r²SCAN predicts that orthorhombic Ir$_{2}$La$_{2}$Mn [Immm, #71] has a states at the Fermi level per eV per atom of its element (La 5d) of 0.79, a states at the Fermi level per eV per atom of its element (La 4f) of 0.073, a states at the Fermi level per eV per atom of its element (Mn 3d) of 0.47 and a states at the Fermi level per eV per atom of its element (Ir 5d) of 0.26. r²SCAN predicts that hexagonal La$_{2}$Si$_{6}$Sr [P6/mmm, #191] has a states at the Fermi level per eV per atom of its element (Sr 4d) of 0.37, a states at the Fermi level per eV per atom of its element (La 5d) of 0.57, a states at the Fermi level per eV per atom of its element (La 4f) of 0.23 and a states at the Fermi level per eV per atom of its element (Si 3p) of 0.36. r²SCAN gives tetragonal Ga$_{3}$IrLa$_{2}$Pt$_{4}$ [P-4m2, #115] a states at the Fermi level per eV per atom of its element (La 5d) of 0.71, a states at the Fermi level per eV per atom of its element (La 4f) of 0.10, a states at the Fermi level per eV per atom of its element (Ir 5d) of 1.80, a states at the Fermi level per eV per atom of its element (Pt 5d) of 0.37, a states at the Fermi level per eV per atom of its element (Ga 4s) of 0.13 and a states at the Fermi level per eV per atom of its element (Ga 4p) of 0.39. r²SCAN gives tetragonal GeNNiSr [P4/nmm, #129] a states at the Fermi level per eV per atom of its element (Sr 4d) of 0.15, a states at the Fermi level per eV per atom of its element (Ni 3d) of 0.41, a states at the Fermi level per eV per atom of its element (Ge 4s) of 0.042, a states at the Fermi level per eV per atom of its element (Ge 4p) of 0.30 and a states at the Fermi level per eV per atom of its element (N 2p) of 0.23. r²SCAN predicts that monoclinic Al$_{2}$CuZn$_{6}$ [C2/m, #12] has a states at the Fermi level per eV per atom of its element (Cu 3d) of 0.067, a states at the Fermi level per eV per atom of its element (Zn 3d) of 0.007 and a states at the Fermi level per eV per atom of its element (Al 3p) of 0.23. r²SCAN predicts that monoclinic Ag$_{5}$AuPd$_{12}$ [C2/m, #12] has a states at the Fermi level per eV per atom of its element (Pd 4d) of 1.25, a states at the Fermi level per eV per atom of its element (Ag 4d) of 0.13 and a states at the Fermi level per eV per atom of its element (Au 5d) of 0.39. r²SCAN gives triclinic BiGa$_{6}$In$_{12}$ [P-1, #2] a states at the Fermi level per eV per atom of its element (In 5s) of 0.11, a states at the Fermi level per eV per atom of its element (In 5p) of 0.29, a states at the Fermi level per eV per atom of its element (Ga 4s) of 0.089, a states at the Fermi level per eV per atom of its element (Ga 4p) of 0.28, a states at the Fermi level per eV per atom of its element (Bi 6s) of 0.048 and a states at the Fermi level per eV per atom of its element (Bi 6p) of 0.45. r²SCAN gives orthorhombic Ir$_{2}$S$_{2}$Sc$_{7}$ [Imm2, #44] a states at the Fermi level per eV per atom of its element (Sc 3d) of 0.63, a states at the Fermi level per eV per atom of its element (Ir 5d) of 0.15 and a states at the Fermi level per eV per atom of its element (S 3p) of 0.017. r²SCAN predicts that hexagonal GeSc$_{6}$Sn$_{2}$ [P-62m, #189] has a states at the Fermi level per eV per atom of its element (Sc 3d) of 0.50, a states at the Fermi level per eV per atom of its element (Sn 5s) of 0.002, a states at the Fermi level per eV per atom of its element (Sn 5p) of 0.12, a states at the Fermi level per eV per atom of its element (Ge 4s) of 0.012 and a states at the Fermi level per eV per atom of its element (Ge 4p) of 0.049. r²SCAN predicts that orthorhombic CuS$_{4}$Sn$_{2}$Tl [Cmcm, #63] has a states at the Fermi level per eV per atom of its element (Tl 6s) of 0.002, a states at the Fermi level per eV per atom of its element (Tl 6p) of 0.015, a states at the Fermi level per eV per atom of its element (Cu 3d) of 0.043, a states at the Fermi level per eV per atom of its element (Sn 5s) of 0.074, a states at the Fermi level per eV per atom of its element (Sn 5p) of 0.025 and a states at the Fermi level per eV per atom of its element (S 3p) of 0.071. r²SCAN gives orthorhombic Ba$_{2}$Ga$_{3}$Pd [Pmm2, #25] a states at the Fermi level per eV per atom of its element (Ba 5d) of 0.28, a states at the Fermi level per eV per atom of its element (Pd 4d) of 0.14, a states at the Fermi level per eV per atom of its element (Ga 4s) of 0.032 and a states at the Fermi level per eV per atom of its element (Ga 4p) of 0.36. r²SCAN gives tetragonal Cu$_{2}$Se$_{2}$Tl [I4/mmm, #139] a states at the Fermi level per eV per atom of its element (Tl 6s) of 0.056, a states at the Fermi level per eV per atom of its element (Tl 6p) of 0.069, a states at the Fermi level per eV per atom of its element (Cu 3d) of 0.38 and a states at the Fermi level per eV per atom of its element (Se 4p) of 0.62. r²SCAN predicts that orthorhombic Cu$_{3}$InNi$_{4}$ [Pmma, #51] has a states at the Fermi level per eV per atom of its element (Ni 3d) of 0.83, a states at the Fermi level per eV per atom of its element (Cu 3d) of 0.17, a states at the Fermi level per eV per atom of its element (In 5s) of 0.067 and a states at the Fermi level per eV per atom of its element (In 5p) of 0.26. r2SCAN+rVV10 gives Au5Ge2Te7 [C2] a states at the Fermi level per eV per atom of its element (Au 5d) of 0.17, a states at the Fermi level per eV per atom of its element (Ge 4s) of 0.019, a states at the Fermi level per eV per atom of its element (Ge 4p) of 0.059, a states at the Fermi level per eV per atom of its element (Te 5s) of 0.005 and a states at the Fermi level per eV per atom of its element (Te 5p) of 0.36. r²SCAN gives monoclinic Ni$_{5}$Pd$_{2}$Pt$_{5}$ [C2/m, #12] a states at the Fermi level per eV per atom of its element (Ni 3d) of 1.41, a states at the Fermi level per eV per atom of its element (Pd 4d) of 0.67 and a states at the Fermi level per eV per atom of its element (Pt 5d) of 0.70. r²SCAN gives cubic Co$_{7}$Pt [Fm-3m, #225] a states at the Fermi level per eV per atom of its element (Co 3d) of 0.77 and a states at the Fermi level per eV per atom of its element (Pt 5d) of 0.28. r²SCAN predicts that MnNi2RhN [P4/mmm] has a states at the Fermi level per eV per atom of its element (Mn 3d) of 0.37, a states at the Fermi level per eV per atom of its element (Ni 3d) of 0.76, a states at the Fermi level per eV per atom of its element (Rh 4d) of 0.96 and a states at the Fermi level per eV per atom of its element (N 2p) of 0.26. r2SCAN+rVV10 gives Eu4P2I3 [P-3m1] a states at the Fermi level per eV per atom of its element (Eu 5d) of 0.12, a states at the Fermi level per eV per atom of its element (Eu 4f) of 2.67, a states at the Fermi level per eV per atom of its element (P 3p) of 0.21 and a states at the Fermi level per eV per atom of its element (I 5p) of 0.065. r²SCAN predicts that orthorhombic Al$_{6}$Ni$_{6}$Sc [Immm, #71] has a states at the Fermi level per eV per atom of its element (Sc 3d) of 0.80, a states at the Fermi level per eV per atom of its element (Ni 3d) of 0.58 and a states at the Fermi level per eV per atom of its element (Al 3p) of 0.36. r2SCAN+rVV10 gives tetragonal FeK$_{4}$Se$_{4}$ [P4$_{2}$/nmc, #137] a states at the Fermi level per eV per atom of its element (Fe 3d) of 0.48 and a states at the Fermi level per eV per atom of its element (Se 4p) of 0.75. r²SCAN gives hexagonal CrRaS$_{3}$ [P6$_{3}$/mmc, #194] a states at the Fermi level per eV per atom of its element (Ra 6d) of 0.14, a states at the Fermi level per eV per atom of its element (Cr 3d) of 0.91 and a states at the Fermi level per eV per atom of its element (S 3p) of 1.27. r²SCAN gives tetragonal Ag$_{3}$MnPd$_{12}$ [P4/mmm, #123] a states at the Fermi level per eV per atom of its element (Mn 3d) of 0.16, a states at the Fermi level per eV per atom of its element (Pd 4d) of 1.03 and a states at the Fermi level per eV per atom of its element (Ag 4d) of 0.077. r²SCAN gives La2Ni2Cu3 [C2/m] a states at the Fermi level per eV per atom of its element (La 5d) of 0.55, a states at the Fermi level per eV per atom of its element (La 4f) of 0.055, a states at the Fermi level per eV per atom of its element (Ni 3d) of 0.32 and a states at the Fermi level per eV per atom of its element (Cu 3d) of 0.085. r²SCAN gives LaAuAs [P3m1] a states at the Fermi level per eV per atom of its element (La 5d) of 0.94, a states at the Fermi level per eV per atom of its element (La 4f) of 0.10, a states at the Fermi level per eV per atom of its element (Au 5d) of 0.080, a states at the Fermi level per eV per atom of its element (As 4s) of 0.023 and a states at the Fermi level per eV per atom of its element (As 4p) of 0.16. r²SCAN predicts that trigonal AsHfSbZr [P-3m1, #164] has a states at the Fermi level per eV per atom of its element (Hf 5d) of 0.47, a states at the Fermi level per eV per atom of its element (Zr 4d) of 0.45, a states at the Fermi level per eV per atom of its element (Sb 5s) of 0.005, a states at the Fermi level per eV per atom of its element (Sb 5p) of 0.035, a states at the Fermi level per eV per atom of its element (As 4s) of 0.001 and a states at the Fermi level per eV per atom of its element (As 4p) of 0.023. r²SCAN predicts that Ca3Ag9In2 [Immm] has a states at the Fermi level per eV per atom of its element (Ca 3d) of 0.37, a states at the Fermi level per eV per atom of its element (Ag 4d) of 0.040, a states at the Fermi level per eV per atom of its element (In 5s) of 0.069 and a states at the Fermi level per eV per atom of its element (In 5p) of 0.83. r²SCAN gives tetragonal Ag$_{3}$AlSc$_{4}$ [P4/mmm, #123] a states at the Fermi level per eV per atom of its element (Sc 3d) of 0.89, a states at the Fermi level per eV per atom of its element (Ag 4d) of 0.077 and a states at the Fermi level per eV per atom of its element (Al 3p) of 0.26. r²SCAN predicts that CaCu4P2 [P42/mnm] has a states at the Fermi level per eV per atom of its element (Ca 3d) of 0.11, a states at the Fermi level per eV per atom of its element (Cu 3d) of 0.084 and a states at the Fermi level per eV per atom of its element (P 3p) of 0.23. r2SCAN+rVV10 predicts that monoclinic CuS$_{6}$Tl$_{2}$ [C2/c, #15] has a states at the Fermi level per eV per atom of its element (Tl 6s) of 0.034, a states at the Fermi level per eV per atom of its element (Tl 6p) of 0.057, a states at the Fermi level per eV per atom of its element (Cu 3d) of 0.47 and a states at the Fermi level per eV per atom of its element (S 3p) of 0.35. r²SCAN predicts that trigonal Pd$_{2}$Pt$_{3}$Zn$_{4}$ [P-3m1, #164] has a states at the Fermi level per eV per atom of its element (Pd 4d) of 0.18, a states at the Fermi level per eV per atom of its element (Pt 5d) of 0.22 and a states at the Fermi level per eV per atom of its element (Zn 3d) of 0.008. r²SCAN predicts that tetragonal AgCa$_{2}$Zn [P4/mmm, #123] has a states at the Fermi level per eV per atom of its element (Ca 3d) of 0.72, a states at the Fermi level per eV per atom of its element (Ag 4d) of 0.033 and a states at the Fermi level per eV per atom of its element (Zn 3d) of 0.006. r²SCAN predicts that zeta-Mn$_{2}$N has a states at the Fermi level per eV per atom of its element (Mn 3d) of 0.40 and a states at the Fermi level per eV per atom of its element (N 2p) of 0.090.